DFT results

With r2SCAN meta-GGA, we obtain for tetragonal Mg2CaSbN in #123 an electron effective mass m* of 0.13 mₑ.